Within r²SCAN + SOC, ScSI [Pmmn] is found to have a VB spin splitting of 0.00 meV, a spin-splitting parameter α of the valence band of 0.00 eV Å, a spin-orbit-induced spin splitting in the conduction band of 0.00 meV and a spin-splitting coefficient α for conduction electrons of 0.00 eV Å.
AuRh2Ba5 [I4/mcm, no. 140] was studied in r2SCAN, where its Fermi-level DOS projected onto Ba 5d orbitals (per eV per Ba atom) equals 0.79, its Fermi-level DOS projected onto Rh 4d orbitals (per eV per Rh atom) equals 0.36 and its Fermi-level DOS projected onto Au 5d orbitals (per eV per Au atom) equals 0.033.
MgPbAg2Cl6 [R3, no. 146] was studied in r²SCAN+rVV10, where its in-plane (ab) hole effective mass equals 2.5 mₑ and its mh* along c equals 1.9 mₑ.
ZnIr5Cr4 [P4/mmm, no. 123] was studied in r²SCAN + SOC, where its MAE density equals -13.5 MJ/m³ and its magnetic anisotropy energy (MAE) equals -2.9 meV per magnetic atom.
Within r²SCAN+rVV10, AsSe [P2_12_12_1, no. 19] is found to have a mean atoms-in-molecules (AIM) basin volume for As of 24.0 Å³ and a mean atoms-in-molecules (AIM) basin volume for Se of 31.3 Å³.
Within r2SCAN, Y3Ga5O12 [Ia-3d] is found to have an energy offset between the first and second valence bands of 0.00 eV.
Within r2SCAN, Pt12ZnO16 [Fm-3, no. 202] is found to have a ΔHf of -0.64 eV atom⁻¹.
Within r²SCAN+rVV10, CuCeLi2Cl8 [P-1, no. 2] is found to have a distance between the nearest copper and chlorine atoms of 2.31 Å, a distance between the nearest lithium and chlorine atoms of 2.47 Å and a distance between the nearest cerium and chlorine atoms of 2.59 Å.
Within r2SCAN, V2W3Cr2 [R-3m] is found to have a bulk modulus (K) of 198 GPa.
Within r2SCAN, TiMgCu2S4 [I-42m, no. 121] is found to have a bulk modulus of 78 GPa.
PdNiSc2C [P4/mmm, no. 123] was studied in r2SCAN, where its volume-normalized absorption cross section of a small nanosphere in water (400–700 nm) equals 23 μm²/μm³ and its volume-normalized absorption cross section of a small nanosphere in water (700–1350 nm) equals 6.6 μm²/μm³.
ReNd2C2 [Pnma, no. 62] was studied in r2SCAN, where its distance between the nearest rhenium and carbon atoms equals 1.90 Å and its distance between the nearest neodymium and carbon atoms equals 2.59 Å.